Computed values

formula & case & theory & remark & transition level above valence band of amorphous Al2O3 (0/-2) [eV] \\
\hline
vacant O site near the boundary between non-crystalline Al2O3 and non-crystalline SiO2 & 2.1 Å into the amorphous Al2O3 from interface 2, at a site bonded to 3 Al & r2SCAN & one site in one model; the glass itself may hold the carrier; the same calculation in HSE06 missed its lab check & 4.29 \\